First-principles data

## Zr4In3 (P6/mmm)
DFT (r2SCAN) results
⟨q_Bader⟩(Zr): 0.68 e
⟨q_Bader⟩(In): -0.91 e

## Au8Sn (Immm)
DFT (r2SCAN) results
⟨q_Bader⟩(Au): -0.11 e
⟨q_Bader⟩(Sn): 0.88 e